Co in P6₃/mmc, #194, cleavage along the (101̄1) plane, cleaved between atomic layers spaced 1.56 Å apart | GGA-PBEsol (remark: not checked against measurements) | ideal work of separation to form two surfaces relaxed with (1×1) periodicity: 5.74 J m⁻² | unrelaxed work of separation (both surfaces combined): 5.78 J m⁻² | σ_max of the rigid traction–separation curve: 38.9 GPa | displacement jump at peak traction: 0.56 angstrom | rigid separation energy per cut bond: 0.57 eV
TiAl intermetallic in P4/mmm, #123, cleavage along the (101) plane, Strukturbericht L10, cut through an interlayer gap of 1.42 Å, both terminating planes containing Ti and Al | PBEsol on rescaled r2SCAN geometries (remark: not checked against measurements; may be of another magnetic state) | ideal work of separation to form two surfaces relaxed with (1×1) periodicity: 4.53 J m⁻² | unrelaxed work of separation (both surfaces combined): 4.60 J m⁻² | ideal cleavage strength (rigid separation, estimated at the opening where the r2SCAN stress peaks): 25.9 GPa
titanium silicide (TiSi₂) in Cmcm, #63, cleavage along the (110) plane, C49 phase in the a < c < b setting, cut between layers 0.70 Å apart, Ti termination on both surfaces | RPBE on rescaled r2SCAN geometries (remark: not checked against measurements) | ideal work of separation to form two surfaces relaxed with (1×1) periodicity: 3.33 J m⁻² | unrelaxed work of separation (both surfaces combined): 3.78 J m⁻² | ideal cleavage strength (rigid separation, estimated at the opening where the r2SCAN stress peaks): 25.9 GPa
C in Fd3̄m, #227, cleavage along the (311) plane, cleaved between atomic layers spaced 0.80 Å apart | PBEsol on rescaled r2SCAN geometries (remark: not checked against measurements; may be of another magnetic state) | ideal work of separation to form two surfaces relaxed with (1×1) periodicity: 12.81 J m⁻² | unrelaxed work of separation (both surfaces combined): 15.79 J m⁻² | ideal cleavage strength (rigid separation, estimated at the opening where the r2SCAN stress peaks): 184.1 GPa
Rh in Fm-3m, cleavage through a sheet of V on Rh sites in the (111) plane, 4.0 V per nm² or 1 per 4 primitive cells of the plane, neutral cell, cut between atomic planes 2.19 Å apart | r²SCAN (remark: not checked against measurements; r2SCAN probably overstates the clean faces' magnetism) | ideal work of separation to form two relaxed surfaces: 4.81 J m⁻²
potassium tantalum oxide (KTaO₃) in Pm3̄m, #221, cleavage along the (100) plane, cubic perovskite structure, cut with steps, lateral supercell 5.64 × 5.64 Å | r²SCAN (remark: not checked against measurements; may depend on the slab's thickness) | relaxed cleavage energy (sum over both faces, most stable structure found in r2SCAN): 2.41 J m⁻²
Cu in Fm3̄m, #225, (100) cleavage through a layer of substitutional Mn on Cu sites, 3.92 Mn atoms/nm² (1 per 4 primitive surface cells), charge-neutral supercell, cleaved between atomic layers 1.79 Å apart | RPBE on rescaled r2SCAN geometries (remark: not checked against measurements) | ideal work of separation to form two relaxed surfaces: 2.55 J m⁻²
titanium boride (TiB₂) in P6/mmm, #191, cleavage along the (0001) plane, AlB₂-type, cleaved between atomic layers 1.61 Å apart to give Ti- and B-terminated surfaces | PBEsol on rescaled r2SCAN geometries (remark: not checked against measurements) | ideal work of separation to form two surfaces relaxed with (1×1) periodicity: 9.04 J m⁻² | unrelaxed work of separation (both surfaces combined): 9.22 J m⁻² | ideal cleavage strength (rigid separation, estimated at the opening where the r2SCAN stress peaks): 54.9 GPa
V in Im3̄m, #229, cleavage along the (110) plane, cleaved between atomic layers spaced 2.11 Å apart | r2SCAN+rVV10 on r2SCAN geometries (remark: not checked against measurements; r2SCAN probably overstates the clean faces' magnetism) | ideal work of separation to form two surfaces relaxed with (1×1) periodicity: 5.80 J m⁻² | unrelaxed work of separation (both surfaces combined): 5.92 J m⁻² | ideal cleavage strength (rigid separation, estimated at the opening where the r2SCAN stress peaks): 32.3 GPa
Ti2N in P42/mnm, cleavage on the (001) plane, anti-rutile-type structure, cut between atomic planes 1.51 Å apart, with Ti and N outermost on both sides | RPBE on rescaled r2SCAN geometries (remark: not checked against measurements) | ideal work of separation to form two surfaces relaxed with (1×1) periodicity: 4.90 J m⁻² | unrelaxed work of separation (both surfaces combined): 5.43 J m⁻² | ideal cleavage strength (rigid separation, estimated at the opening where the r2SCAN stress peaks): 40.6 GPa
Cu₃Sn intermetallic in Pmmn, #59, cleavage along the (100) plane, D0a structure, axes b < c < a, with a stepped cut in a cell of 4.28 × 9.56 Å | RPBE on rescaled r2SCAN geometries (remark: not checked against measurements) | relaxed cleavage energy (sum over both faces, most stable structure found in r2SCAN): 1.56 J m⁻²
MgO in Fm-3m, cleavage on the (210) plane, with a stepped cut in a cell of 4.20 × 9.38 Å | PBEsol on rescaled r2SCAN geometries (remark: not checked against measurements) | relaxed cleavage energy (sum over both faces, most stable structure found in r2SCAN): 3.03 J m⁻²